Calculated properties

At the r2SCAN+rVV10//rev-vdW-DF2 level, Ti5P3 (Pnma) (remark: not checked against measurements) shows a ΔfH at T = 298 K, harmonic, referenced to Ti(s) + black P of -1.252 eV per atom.

According to scalar-relativistic r2SCAN, the Sc + In system (two neutral atoms in free space) (collision: head-on, energy: CM frame, electronic state: lowest found) (remark: not checked against measurements) has a r_min at 1000 eV of 0.603 angstrom and a r_min at 3000 eV of 0.413 angstrom.

According to RPBE//rev-vdW-DF2, the reaction MoO2(NH)Br2* → MoO2(NH)Br* + Br* on Mo/N-terminated β-Mo2N(001) (remark: this method puts whole depositions too far uphill; the program warned about an electronic state) has a surface reaction energy ΔE, each adsorbate in its own cell of -1.03 eV.

According to harmonic transition-state theory on optB88-vdW//rev-vdW-DF2, Ta(CH3C(CH2)CH3)Br4* dissociation to TaBr4* and CH3C(CH2)CH3* on Al-terminated Al3Ta(110) (remark: the same calculation in rev-vdW-DF2 missed its lab check on barriers) has a log10 of the forward rate constant in s⁻¹ at 200 °C of 8.4, a log10 of the forward rate constant in s⁻¹ at 300 °C of 9.2, a log10 of the forward rate constant in s⁻¹ at 400 °C of 9.8 and a log10 of the reverse rate coefficient in s⁻¹ per surface site at 300 °C, for unit coverages of the reacting species of -0.6.

At the ωB97X-D3(BJ) level, gaseous Ge(O)H2⁺ (doublet, cation of: dihydridooxogermanium) (remark: the ion is at best metastable) shows a harmonic wavenumber of normal mode 1 of 6 in order of increasing frequency of 483 cm-1, a harmonic wavenumber of normal mode 2 of 6 in order of increasing frequency of 660 cm-1, a harmonic wavenumber of normal mode 3 of 6 in order of increasing frequency of 786 cm-1, a harmonic wavenumber of normal mode 4 of 6 in order of increasing frequency of 810 cm-1, a harmonic wavenumber of normal mode 5 of 6 in order of increasing frequency of 2252 cm-1 and a harmonic wavenumber of normal mode 6 of 6 in order of increasing frequency of 2304 cm-1.

According to B3LYP-D4/C-PCM, the third transition state in the aqueous cleavage of the Si-N bond of Si(OH)3-NHSi(OH)3 (a cluster model of silicon nitride) by water (3 further explicit waters, in pure water, associative path; at this point: Si-N breaks) has a r(Si–N_leaving) of 2.402 angstrom and an unsigned wavenumber of the imaginary mode of 167 cm-1.

According to optB88-vdW//r2SCAN+rVV10, the reaction C3H9Si* + H2O → C3H10OSi + H* at a full inhibitor layer of (dimethylamino)trimethylsilane (bound by SiMe3(NMe2) + H* → SiC3H9* + C2H7N; 0.7 per nm²) on methylated amorphous SiO2 (a model of SiOCH), with 2.8 Si-CH3 and 1.4 OH per nm² (1.45 nm² cell) (remark: r2SCAN+rVV10 missed its lab check on layers' densities and losses; one patch of a glass that a learned potential made; the slab may have a lower form) has a reaction barrier from the adsorbed state of 1.39 eV, a transition-state energy relative to the separated reactants of 1.05 eV, a final-state energy with products adsorbed, relative to reactants at infinite separation of -0.46 eV, a reaction energy including product desorption, relative to the separated reactants of 0.61 eV and a by-product desorption energy of 1.08 eV.

According to PBEsol, a single Cu adatom on two layers of pseudomorphic Co on Cu(100) (remark: the added element's arrangement is assumed) has a place-exchange energy with a surface atom of 0.381 eV.

According to HSE06 ΔSCF, a Si atom (bonded to 4 Si at 2.36 to 2.37 Å; 7.3 Å into the Si0.75Ge0.25 from the Si0.75Ge0.25/SiO2 interface at the channel's lower face) in a stack of HfO2/SiO2 on Si0.75Ge0.25(001) strained to Si (remark: atoms' shifts narrowly missed their lab check; one small model of the interface; the alloy is an ordered stand-in; the frozen core made Si's shifts 12% too large in test molecules) has a ΔBE(Si 2p) vs. the Si0.75Ge0.25 interior mean of 0.04 eV.

According to HSE06 on r2SCAN geometries, a Ga atom (with a share of the trapped electrons; neighbours O at 1.92, 1.94 and 1.97 Å; nearest metal Ga at 2.87 Å; 1.43 Å from the defect) at an O vacancy (charge 0; the missing O was bonded to 4 Ga; nearest metals Ga at 1.4 Å, Ga at 2.0 Å, Ga at 2.1 Å, Ga at 2.2 Å and Ga at 3.4 Å) in amorphous Ga2O3 (remark: such values missed their lab check; a learned potential made the glass) has a ⁷¹Ga QCC (C_Q) of -28.0 MHz and an asymmetry parameter η of the electric field gradient tensor of 0.53.

At the r2SCAN + a Boltzmann size-effect model level, hcp Mg (P63/mmc) ((0001) top surface, current along [11-20], single crystal with fully diffuse surfaces) shows a 295 K resistivity of a 5 nm-thick film of 9.90 micro-ohm cm, a 295 K resistivity of a 10 nm-thick film of 7.59 micro-ohm cm and a 295 K resistivity of a 20 nm-thick film of 6.14 micro-ohm cm.

According to HSE06 on r2SCAN+rVV10 geometries, vacancy-compensated Gd-doped Pca2₁ ZrO2, Gd on 6.25% of cation sites and vacancies on 1.56% of O sites ((001) film, -2% biaxial strain, Zr30Gd2O63 SQS cell, homogeneous polarization switching with polar and spacer layers interchanged) (remark: not checked against measurements) has a polarization reversal barrier of 23.5 meV per formula unit.